DFT results

MACE-MPA-0 (machine-learned potential) run on Pb3Se2Te in P-3m1, +0.75% biaxial strain in the (0001) plane finished: volume = 32.1 Å³ per atom
SCAN run on Heusler AlTaRu2 in Fm-3m finished: formation energy = -0.93 eV per atom
GGA-PBE run on Sc2O3 in R3m (remark: doubtful: it includes the strain energy of another functional's geometry) finished: energy relative to the Pna21 structure = 52.44 meV/atom
HSE run on cubic perovskite RbCaCl₃ finished: calculated smallest direct gap = 6.840 eV